{"compound": "amorphous Ga-Zn oxide (Ga:Zn = 1:5)", "system": "O atom (bonded to 1 Ga and 3 Zn at 1.93 to 2.05 Å), defect-free, quenched sample 3", "method": "r2SCAN", "remark": "such values missed their lab check; a learned potential made the glass", "quadrupole coupling C_Q of ¹⁷O [MHz]": -2.32, "field-gradient asymmetry η": 0.87}
{"compound": "fluorite PtAl2(110) with 8.1 O atoms per nm², deposited at random and annealed", "system": "sample-averaged (N = 2), 148 Å² surface area per cell", "method": "PBEsol + Boltzmann transport", "remark": "the same calculation in r2SCAN missed its lab check on pure metals", "diffuseness 1 - p of electron scattering (share of drift momentum lost, 0 if specular)": 0.850, "added resistivity times thickness per surface of a thick film (averaged over current directions) [μΩ cm nm]": 12.32, "added resistivity times thickness per surface of a thick film (current along [1-10]) [μΩ cm nm]": 11.17, "added resistivity times thickness per surface of a thick film (current along [001]) [μΩ cm nm]": 13.48}
{"compound": "Si4O5N2/Si(001) stack", "system": "O atom (bonded to 2 Si at 1.62 to 1.65 Å with an angle of 168°; 4.4 Å from the defect's centre; 0.5 Å into the amorphous Si4O5N2 from the interface) at an O vacancy with added H (charge 0; spin moment 1 μB; 0.3 Å into the amorphous Si4O5N2 from the interface) in a stack", "method": "r²SCAN ΔSCF on HSE06 geometries", "remark": "atoms' shifts narrowly missed their lab check; one small model of the interface; the mean of any spin-split line", "core-level O 1s binding-energy shift (relative to the mean line inside the amorphous Si4O5N2 without the defect) [eV]": -0.82}
{"compound": "reaction Hf(cyclo[C(CH2)CHCHCHCH])(MeCp)* → Hf(MeCp)* + cyclo[C(CH2)CHCHCHCH]* on Hf/N-terminated HfN(100)", "method": "harmonic transition-state theory on RPBE//rev-vdW-DF2", "remark": "an adsorbate's ring lies on the surface, and has nearly left its metal; the barrier may be far too high, as the path may not begin at the reactant's lowest pose; DFT didn't follow the whole path", "log10 of the forward rate constant in s⁻¹ (200 °C)": -0.2, "log10 of the forward rate constant in s⁻¹ (300 °C)": 2.1, "log10 of the forward rate constant in s⁻¹ (400 °C)": 3.7}
{"compound": "Si–Si bond of the Si cluster SiH(OH)2–SiH3 oxidized by aqueous CH3C(O)OOH in the presence of HF", "system": "3 additional explicit water molecules, 1 M preassociated etchant, stepwise oxidation", "method": "PBE0-D3(BJ)/SMD//B3LYP-D4", "remark": "this method missed its lab check; in ωB97M-V/SMD it lies below a neighboring minimum, so is no barrier from that side", "Gibbs energy of the first transition state relative to the separated reactants (Si-O forms and H transfer, 25 °C) [kJ/mol]": 59.3, "Gibbs energy of the second transition state relative to the separated reactants (H transfer, 25 °C) [kJ/mol]": 53.2}
{"compound": "cubic ZrN", "space_group": "Fm-3m, no. 225", "system": "sheared along [1-10] on (111), cell otherwise free to relax", "method": "PBEsol", "true shear stress (at 1.4% shear strain) [GPa]": 2.48, "true shear stress (at 3.5% shear strain) [GPa]": 6.19, "true shear stress (at 7% shear strain) [GPa]": 12.4, "true shear stress (at 10.5% shear strain) [GPa]": 18.3, "true shear stress (at 14% shear strain) [GPa]": 23.3, "true shear stress (at 17.5% shear strain) [GPa]": 27.2}
{"compound": "initially bare Ru(10-10), after adsorbing 8.7 H per nm²", "system": "reaction 1/2 H2(g) → H(surface), 0.92 nm² cell", "method": "RPBE//r²SCAN+rVV10", "remark": "r2SCAN+rVV10 missed its lab check; its electronic state is in doubt; r2SCAN+rVV10's magnetism here may be an artefact", "mean reaction energy (from zero up to this coverage) [eV]": -0.45, "mean reaction energy (from 6.5 per nm² up to this coverage) [eV]": -0.46}
{"compound": "inward transport of atomic phosphorus at the ScSi (010) facet terminated by scandium", "system": "axes c < a < b, 1.7 P atoms/nm², from its most stable site on the surface to that 2.15 to 4.3 Å deep", "method": "rev-vdW-DF2", "remark": "not checked against measurements; run without spin, though it may be magnetic; the saddle leads to a state with a displaced host atom", "overall barrier (without zero-point energy) [eV]": 3.78, "zero-point correction to the barrier [eV]": 0.01, "rate prefactor (300 °C) [s⁻¹]": 1.8e+12}
{"compound": "the reaction Ru(cyclo[C(CH2CH2)CHCHCHCH])* → Ru* + cyclo[C(CH2CH2)CHCHCHCH]* on Al/Ru-terminated RuAl(110)", "method": "harmonic transition-state theory on optB88-vdW//rev-vdW-DF2", "remark": "the same calculation in rev-vdW-DF2 missed its lab check on barriers; the saddle has no imaginary mode on a rigid slab; a much lower path may exist; DFT didn't follow the whole path", "log10 of the forward rate constant in s⁻¹ (200 °C)": -0.8, "log10 of the forward rate constant in s⁻¹ (300 °C)": 1.7, "log10 of the forward rate constant in s⁻¹ (400 °C)": 3.5, "log10 of the backward rate constant in s⁻¹ (300 °C, per site at unit coverages)": 7.7}
{"compound": "a-GaZnO (Ga:Zn = 5:1)", "system": "O atom (bonded to 3 Ga; 2.95 Å from the defect) at an O vacancy with one H 3.9 Å away (charge +1; as H on metal; the missing O was bonded to 3 Ga; the metals nearest to the vacant site are Ga at 1.8 Å, Ga at 2.1 Å, Ga at 2.4 Å, Ga at 2.9 Å and Ga at 3.2 Å)", "method": "r2SCAN", "remark": "not checked against measurements; a learned potential made the glass; without the cell's charged background, about 0.2 eV higher per unit of positive charge; with the core hole its sign may differ", "initial-state O 1s binding-energy shift (relative to its element's mean in the defect-free film) [eV]": 0.51, "initial-state O 1s binding-energy shift (relative to the same atom without the defect) [eV]": -0.08}
{"compound": "orthorhombic PbZrO3", "space_group": "Pbam, no. 55", "system": "Fe substitutional on Zr (Fe_Zr)", "method": "r2SCAN", "unpaired electrons (charge -4)": 4, "local moment on the Fe atom (charge +3, in its PAW sphere) [μB]": 2.42, "local moment on the Fe atom (charge +1, in its PAW sphere) [μB]": 2.49, "local moment on the Fe atom (charge 0, in its PAW sphere) [μB]": 3.35, "local moment on the Fe atom (charge -1, in its PAW sphere) [μB]": 4.10, "local moment on the Fe atom (charge -2, in its PAW sphere) [μB]": 3.63}
{"compound": "the reactant complex of the gas-phase oxidative addition Co(CO)3 + CH3OH → CoH(CH3O)(CO)3", "system": "doublet", "method": "ωB97X-D3(BJ)", "O-H distance (bond that the reaction breaks) [Å]": 0.96, "O-H Mayer bond order (bond that the reaction breaks)": 0.96, "Co-O distance (bond that the reaction forms) [Å]": 2.10, "Co-O Mayer bond order (bond that the reaction forms)": 0.23, "Co-H distance (bond that the reaction forms) [Å]": 2.61, "Co-H Mayer bond order (bond that the reaction forms)": 0.00}
{"compound": "4H-SiC", "system": "complex of a Ga substitutional on Si and a vanadium substitutional on Si, Si(h) and Si(k) sites, total magnetization 1 μ_B (q = -1) and 2 μ_B (q = -2)", "method": "HISS", "remark": "the pair isn't bound at some charges; such barriers missed their lab check, and real ones can be far lower", "classical capture barrier from the configuration-coordinate curves (electron capture at charge -1) [eV]": 0.23, "Marcus capture barrier (electron capture at charge -1) [eV]": 0.22}
{"compound": "Al4Sb3As", "space_group": "P-43m", "system": "Re on Al's site, an ordered alloy", "method": "HSE06", "distance from the Re atom to its nearest neighbour, As (charge 0) [Å]": 2.43, "displacement of the Re atom from the lattice site (charge 0) [Å]": 0.06, "distance from the Re atom to its nearest neighbour, As (charge -1) [Å]": 2.53, "displacement of the Re atom from the lattice site (charge -1) [Å]": 0.14}
{"compound": "GB diffusion of P in bcc Mo (along the Σ5(310)[001] STGB)", "method": "r2SCAN", "remark": "this method missed its lab check", "activation energy including any defect formation (along [001]) [eV]": 1.83, "activation energy including any defect formation (along [1-30]) [eV]": 1.83, "activation energy in the easiest direction minus the bulk's [eV]": -2.21, "activation energy in the easiest direction minus the bulk's, plus the segregation energy [eV]": -3.82}
{"compound": "SiH2Cl2 adsorbed on Si-terminated Mo3Si(110) precovered with 8.9 Cl per nm²", "system": "1.35 nm² surface supercell", "method": "rev-vdW-DF2", "remark": "it may split as it lands", "net Bader charge on the adsorbate [e]": 0.01, "work function change on adsorption [eV]": -0.05, "highest harmonic wavenumber of the adsorbate [cm-1]": 2216}